Crystal & Case & Method & Remark & Result \\
\hline
monoclinic HfO2 & Sc_Hf-W_Hf, charge +2, spin 1/2, about C1 symmetry, nucleus: O with 1 W at 1.98 Å, 1 Hf at 2.10 Å and 1 Sc at 2.10 Å, 2.75 Å from the atom with the most spin & DD-PBE0 on HSE06 geometries & - & ¹⁷O isotropic hyperfine coupling constant -6.10 MHz; ¹⁷O anisotropic HFCC A_aniso (A∥ = A_iso + 2A_aniso) -4.73 MHz; C_Q(¹⁷O) -3.03 MHz; net unpaired spin inside the atomic Voronoi polyhedron 0.026 electrons \\
corundum (Al2O3) & Cl_O-Si_Al, charge +1, spin 1/2, about C1 symmetry, nucleus: O with 3 Al at 1.81 to 1.92 Å, 2.46 Å from the atom with the most spin & HSE06 & this charge is never the stable one & ¹⁷O isotropic hyperfine coupling constant -46.4 MHz; ¹⁷O anisotropic HFCC A_aniso (A∥ = A_iso + 2A_aniso) -8.18 MHz; C_Q(¹⁷O) 2.90 MHz; asymmetry of the EFG tensor 0.86; net unpaired spin inside the atomic Voronoi polyhedron 0.063 electrons; local s-channel spin population (PAW-sphere projection) 0.005 electrons \\